DFT results

compound  space group  case  method  remark  ionization energy [eV]
HNbS₂  -  Te substituting for S in a sheet, 1 out of 18  DFT (r2SCAN)  doubtful  6.81
(110) ordered Mg₀.₂₅Zn₀.₇₅O surface  No. 63  11.0 Å thin film  HSE12s  -  6.65
InRhBr6  C2  sheet, 1 layer  TASK  -  6.88
(010) AuInTe₃Zr surface  No. 11  8.1 Å thin film  DFT (PBEsol)  -  4.99